Calculated properties

CCSD(T)//ωB97X-D3(BJ) gives gaseous ZrOI2 (name: diiodooxozirconium) (remark: not checked against measurements; probably a little low, as the bonds to iodine come out too short) a vertical electron affinity EA_v of 2.05 eV and an anion vertical detachment energy of 2.27 eV.
PBE0-D3(BJ)//ωB97X-D3(BJ) gives gaseous VCl3(NHMe) (name: trichloro(methylamido)vanadium) (remark: not checked against measurements) a vertical electron affinity EA_v of 2.35 eV, an EA_adiab of 2.90 eV and an anion vertical detachment energy of 3.33 eV.
B2GP-PLYP-D3(BJ)//ωB97X-D3(BJ) predicts that gaseous CClBr3 (name: tribromochloromethane) (remark: not checked against measurements) has a vertical electron affinity EA_v of 0.58 eV, an EA_adiab of 1.49 eV and an anion vertical detachment energy of 2.78 eV.
PBE0-D3(BJ)//ωB97X-D3(BJ) predicts that gaseous NbI (name: niobium monoiodide) (remark: not checked against measurements; probably a little low, as the bonds to iodine come out too short) has a vertical electron affinity EA_v of 1.20 eV.
B2GP-PLYP-D3(BJ)//ωB97X-D3(BJ) predicts that gaseous Nb(OH)2 (name: dihydroxoniobium) (remark: not checked against measurements; spin-contaminated) has a vertical electron affinity EA_v of 0.29 eV, an EA_adiab of 0.34 eV and an anion vertical detachment energy of 0.32 eV.
B2GP-PLYP-D3(BJ)//ωB97X-D3(BJ) predicts that gaseous Mo(EtCp)2 (name: bis(ethylcyclopentadienyl)molybdenum) (remark: not checked against measurements) has a vertical electron affinity EA_v of 0.45 eV, an EA_adiab of 0.79 eV and an anion vertical detachment energy of 0.90 eV.
PBE0-D3(BJ)//ωB97X-D3(BJ) gives gaseous RhO3 (name: rhodium trioxide) (remark: not checked against measurements; the double hybrid and the other functionals disagree) a vertical electron affinity EA_v of 3.61 eV, an EA_adiab of 3.71 eV and an anion vertical detachment energy of 3.82 eV.
PBE0-D3(BJ)//ωB97X-D3(BJ) predicts that gaseous B(CF3)Cl2 (name: dichloro(trifluoromethyl)borane) (remark: not checked against measurements) has a vertical electron affinity EA_v of 0.62 eV, an EA_adiab of 1.16 eV and an anion vertical detachment energy of 2.12 eV.
B2GP-PLYP-D3(BJ)//ωB97X-D3(BJ) predicts that gaseous TiClI (name: chloroiodotitanium) (remark: not checked against measurements; probably a little low, as the bonds to iodine come out too short) has a vertical electron affinity EA_v of 1.20 eV.
r2SCAN-D4//ωB97X-D3(BJ) predicts that gaseous ScI2(OH) (name: hydroxodiiodoscandium) (remark: not checked against measurements; probably a little low, as the bonds to iodine come out too short) has a vertical electron affinity EA_v of 1.30 eV and an anion vertical detachment energy of 1.69 eV.
B2GP-PLYP-D3(BJ)//ωB97X-D3(BJ) predicts that gaseous LaI2 (name: lanthanum diiodide) (remark: not checked against measurements; probably a little low, as the bonds to iodine come out too short) has a vertical electron affinity EA_v of 1.26 eV and an anion vertical detachment energy of 1.56 eV.
r2SCAN-D4//ωB97X-D3(BJ) gives gaseous AlBr (name: aluminium monobromide) (remark: not checked against measurements) a vertical electron affinity EA_v of 0.34 eV, an EA_adiab of 0.44 eV and an anion vertical detachment energy of 0.54 eV.
B2GP-PLYP-D3(BJ)//ωB97X-D3(BJ) predicts that gaseous PdBr (name: palladium monobromide) (remark: not checked against measurements) has a vertical electron affinity EA_v of 2.25 eV, an EA_adiab of 2.26 eV and an anion vertical detachment energy of 2.28 eV.
CCSD(T)//ωB97X-D3(BJ) predicts that gaseous VO(OH)2 (name: dihydroxooxovanadium) (remark: not checked against measurements; spin-contaminated) has a vertical electron affinity EA_v of 0.73 eV.
ωB97M-V//ωB97X-D3(BJ) gives gaseous VCl3(NMe2) (name: trichloro(dimethylamido)vanadium) (remark: not checked against measurements) a vertical electron affinity EA_v of 2.54 eV and an EA_adiab of 3.11 eV.
r2SCAN-D4//ωB97X-D3(BJ) gives gaseous InMeI2 (name: diiodo(methyl)indium) (remark: not checked against measurements; probably a little low, as the bonds to iodine come out too short) a vertical electron affinity EA_v of 0.44 eV and an anion vertical detachment energy of 2.54 eV.